DFT results

α-cristobalite SiO2(101) with mixed OSiMe3/OH termination (2.4 and 2.4 nm⁻², respectively), etch step (*O)Si(CH3)3 + HCl(g) → (*O)SiCl(CH3)2 + CH4(g) (HCl replacing CH3), cell area 1.63 nm²; rev-vdW-DF2//r2SCAN+rVV10 (remark: r2SCAN+rVV10 missed its lab check on barriers); activation barrier (from the adsorbed state): 1.74 eV; transition-state energy (relative to the separated reactants): 1.29 eV; reverse barrier (from the adsorbed products): 2.62 eV; overall barrier (largest rise from any state to a later one, desorption included): 1.74 eV